o-phase Hf0.5Zr0.5O2(100) on an amorphous SiO2 layer, Zr atom (bonded to 1 H at 2.00 Å and 6 O at 2.05 to 2.21 Å; bonded to the added H; 1.6 Å into the orthorhombic Hf0.5Zr0.5O2 from the interface) at an O vacancy with added H (charge +1; 0.8 Å into the orthorhombic Hf0.5Zr0.5O2 from the interface) in a stack by r2SCAN ΔSCF on HSE06 geometries (remark: atoms' shifts narrowly missed their lab check; one small model of the interface; the alloy is an ordered stand-in) → Zr 3d core-level shift relative to the same atom in the defect-free structure 0.54 eV